Calculated properties

When WF$_6$(ads) on Si-terminated t-WSi$_2$(112) (W precoverage = 18.5 nm⁻²) (1.24 nm² surface supercell) is calculated with rev-vdW-DF2 (remark: an adsorbed state may be short-lived; it may split as it lands; the layer is metastable), the q$_{Bader}$(ads) is -1.93 e, the Δφ on adsorption is 0.69 eV and the top harmonic vibrational frequency of the adsorbed species is 581 cm^-1.

We ran rev-vdW-DF2 on SiH$_3$SiH$_2$ adsorbed on Ru(10$\bar{1}$5) with an O precoverage of 8.9 nm⁻² (1.35 nm² surface supercell) (remark: the layer rearranges into a higher form than its reference, and a lower one may exist; an adsorbate has partly split; an adsorbed state may be short-lived; the search may have missed a lower arrangement of the layer) and found that its q$_{Bader}$(ads) is 0.74 e, its Δφ on adsorption is -0.59 eV and its top harmonic vibrational frequency of the adsorbed species is 2172 cm^-1.

We ran rev-vdW-DF2 on atomic Al adsorbed on Al/Co-terminated CoAl(110) precovered with 6.6 O per nm² (0.91 nm² surface supercell) and found that its q$_{Bader}$(ads) is 1.33 e, its Δφ on adsorption is -0.61 eV and its top harmonic vibrational frequency of the adsorbed species is 338 cm^-1.

We ran rev-vdW-DF2 on Mo(PF$_3$) on the Mo/Si-terminated (110) surface of tetragonal MoSi$_2$ (remark: a ligand is bound by another atom than usual) and found that its q$_{Bader}$(ads) is -0.29 e, its ΔWF on adsorption, 1.25 nm² per adsorbate is 0.01 eV and its top harmonic vibrational frequency of the adsorbed species is 785 cm^-1.

We ran rev-vdW-DF2 on N(CH$_3$)$_2$ on Al-terminated Ni$_2$Al$_3$(10$\bar{1}$1) and found that its q$_{Bader}$(ads) is -0.90 e, its ΔWF on adsorption, 1.21 nm² per adsorbate is -0.39 eV and its top harmonic vibrational frequency of the adsorbed species is 2959 cm^-1.

When CH$_3$ adsorbed on Rh(211) with an Cl precoverage of 5.6 nm⁻² (1.07 nm² surface supercell) is calculated with rev-vdW-DF2, the q$_{Bader}$(ads) is -0.07 e, the Δφ on adsorption is 0.00 eV and the top harmonic vibrational frequency of the adsorbed species is 3055 cm^-1.

When MoCl$_5$ on the (321) surface of molybdenum precovered with 7.2 CO species per nm² (1.11 nm² surface supercell) is calculated with rev-vdW-DF2 (remark: the layer rearranges into a higher form than its reference, and a lower one may exist; it may split as it lands), the q$_{Bader}$(ads) is -1.50 e, the Δφ on adsorption is 0.45 eV and the top harmonic vibrational frequency of the adsorbed species is 327 cm^-1.

We ran rev-vdW-DF2 on Al(iPr-amd) adsorbed on Al/Cu-terminated η2-CuAl(001) (axes b < c < a) (iPr-amd: N,N'-diisopropylacetamidinate) and found that its q$_{Bader}$(ads) is -0.12 e, its ΔWF on adsorption, 1.48 nm² per adsorbate is -0.97 eV and its top harmonic vibrational frequency of the adsorbed species is 3056 cm^-1.